cubic GaSb (space group F-43m, no. 216) (relaxed (111)[11-2] shear, constant hydrostatic P = 8 GPa, stress and strain measured from the pressurized state) was studied in r2SCAN, where its true stress in shear at 1.4% strain equals 0.41 GPa, its true stress in shear at 3.5% strain equals 0.98 GPa, its true stress in shear at 7% strain equals 1.82 GPa, its true stress in shear at 10.5% strain equals 2.49 GPa, its true stress in shear at 14% strain equals 2.95 GPa and its true stress in shear at 17.5% strain equals 3.21 GPa. KTaO3 (space group Pm-3m) (cubic perovskite structure, in shear on (001) along [110], other stresses relaxed) was studied in RPBE, where its true stress in shear at 1.4% strain equals 1.36 GPa and its true stress in shear at 3.5% strain equals 3.41 GPa. Within PBEsol, cubic VN (space group Fm-3m, no. 225) (under (111)[11-2] shear, all other stress components relaxed) (remark: in r2SCAN the structure is unstable, or nearly so, even before it's strained) is found to have a true stress in shear at 21% strain of 30.1 GPa, a true stress in shear at 24.5% strain of 35.1 GPa, a true stress in shear at 28% strain of 39.6 GPa, a true stress in shear at 31.5% strain of 43.5 GPa, a true stress in shear at 35% strain of 46.6 GPa and a true stress in shear at 38.5% strain of 49.3 GPa. hexagonal Co (space group P6_3/mmc, no. 194) (relaxed (0001)[1-100] shear, constant hydrostatic P = 8 GPa, stress and strain measured from the pressurized state) was studied in PBEsol, where its true stress in shear at 14% strain equals 4.73 GPa. Within RPBE, hexagonal ZnO (space group P6_3mc, no. 186) (wurtzite, (0001)[1-100] shear under constant 2 GPa hydrostatic tension, other stress components relaxed, stress and strain relative to the hydrostatic state) is found to have a true stress in shear at 1.4% strain of 0.54 GPa, a true stress in shear at 3.5% strain of 1.33 GPa, a true stress in shear at 7% strain of 2.62 GPa, a true stress in shear at 10.5% strain of 3.84 GPa, a true stress in shear at 14% strain of 4.97 GPa and a true stress in shear at 17.5% strain of 5.99 GPa. An ordered alloy with Mn substituting for 1 of 8 Ga atoms in GaAs (space group F-43m, no. 216) (Ga7MnAs8 (F-43m), uncharged cell, pure shear stress on (111) along [11-2], other stresses zero) was studied in r2SCAN, where its true stress in shear at 21% strain equals 4.42 GPa, its true stress in shear at 24.5% strain equals 4.84 GPa, its true stress in shear at 28% strain equals 5.19 GPa, its true stress in shear at 31.5% strain equals 5.42 GPa, its true stress in shear at 33.3% strain equals 5.44 GPa and its true stress in shear at 35% strain equals 5.43 GPa. Within RPBE, In2O3 (space group Ia-3) (bixbyite-type structure, in shear on (011) along [1-11], other stresses relaxed) is found to have a true stress in shear at 1.4% strain of 0.79 GPa, a true stress in shear at 3.5% strain of 1.96 GPa, a true stress in shear at 7% strain of 3.88 GPa, a true stress in shear at 10.5% strain of 5.74 GPa, a true stress in shear at 14% strain of 7.45 GPa and a true stress in shear at 17.5% strain of 8.87 GPa. Within r2SCAN, an ordered alloy with Sc substituting for 1 of 4 Ga atoms in GaN (space group P6_3mc, no. 186) (B4 (wurtzite) lattice, electrically neutral P3m1 cell of Ga3ScN4, layered ordering with all-Sc (0001) planes, [-12-10] shear deformation on (10-10), all other stresses held at zero) (remark: a metastable form, as the cell has a lower one with no load) is found to have a true stress in shear at 21% strain of 13.6 GPa, a true stress in shear at 23.1% strain of 13.7 GPa, a true stress in shear at 24.5% strain of 13.7 GPa, a true stress in shear at 26.2% strain of 13.4 GPa and a true stress in shear at 28% strain of 13.0 GPa. Within PBEsol, hexagonal MoSi2 (space group P6_222, no. 180) (C40 structure, (0001)[01-10] shear, all other stress components relaxed) (remark: treated as a metal, though r2SCAN gives it a small gap) is found to have a true stress in shear at 1.4% strain of 2.09 GPa, a true stress in shear at 3.5% strain of 5.20 GPa, a true stress in shear at 7% strain of 10.3 GPa, a true stress in shear at 10.5% strain of 15.1 GPa, a true stress in shear at 14% strain of 19.4 GPa and a true stress in shear at 17.5% strain of 23.1 GPa. Within RPBE, orthorhombic Si2N2O (space group Cmc2_1, no. 36) (sinoite, axes with c < b < a, shearing (001) in [110], with the rest of the stress tensor relaxed) is found to have a true stress in shear at 21% strain of 14.2 GPa, a true stress in shear at 24.5% strain of 16.2 GPa, a true stress in shear at 28% strain of 17.7 GPa, a true stress in shear at 28.8% strain of 17.8 GPa, a true stress in shear at 29.5% strain of 17.9 GPa and a true stress in shear at 31.5% strain of 17.7 GPa. SiC (space group P63mc) (6H polytype, in shear on (0001) along [1-100], other stresses relaxed) was studied in PBEsol, where its true stress in shear at 1.4% strain equals 2.23 GPa, its true stress in shear at 3.5% strain equals 5.55 GPa, its true stress in shear at 7% strain equals 10.9 GPa, its true stress in shear at 10.5% strain equals 15.8 GPa, its true stress in shear at 14% strain equals 20.1 GPa and its true stress in shear at 17.5% strain equals 23.7 GPa. Within PBEsol, cubic Ni3Al (space group Pm-3m, no. 221) (L12, (111)[-1-12] shear, remaining stress components relaxed to zero) (remark: past the first instability in PBEsol) is found to have a true stress in shear at 17.5% strain of 14.0 GPa, a true stress in shear at 21% strain of 16.1 GPa, a true stress in shear at 24.5% strain of 17.5 GPa, a true stress in shear at 28% strain of 18.1 GPa, a true stress in shear at 31.5% strain of 17.9 GPa and a true stress in shear at 35% strain of 16.9 GPa.